Computed values

| Crystal | Space group | Case | Method | Volume [Å^3/atom] |
|---|---|---|---|---|
| orthorhombic Hg2Zn2SeSTe2 | Pmm2 | - | DFT (LDA) | 26.5 |
| BaPbZr2O6 | P4/mmm | at 9 GPa | DFT (PBEsol) | 13.8 |